DFT results

TaS₂, ultrathin sheet, bilayer, 180° twist, S on top of S
functional: r2SCAN+D3(BJ)
work function: 5.1 eV

C, ultrathin sheet
functional: rev-vdW-DF2
work function: 4.4 eV